compound  space group  theory  colour CIELAB (L*)  colour CIELAB (a*)  colour CIELAB (b*)  colour CIELAB (C*)
Ca5InGa4  P4/mmm  DFT (r2SCAN)  84  4  12  13
Ag9InGa2  P4/mmm  DFT (r2SCAN)  95  -5  15  16